{"compound": "monoclinic ordered Ta0.5Nb0.5As2", "space_group": "Cm, #8", "method": "GAM", "GH [GPa]": 91.30, "Young's modulus E in the Hill approximation [GPa]": 213.3, "ν (Hill average)": 0.168, "polycrystalline longitudinal sound velocity [km s⁻¹]": 5.083, "aggregate shear-wave velocity VS [km s⁻¹]": 3.212, "Debye temperature (elastic) [K]": 401.9}